According to VASP (PBE+U), Si–Si in GaN has a defect level (VBM = 0) of 1.107 eV, an Eb (hole capture) of 0.576 eV, a log10 of the hole-capture rate coefficient of -12.2 cm³/s and an emitted photon energy hν of 1.88 eV.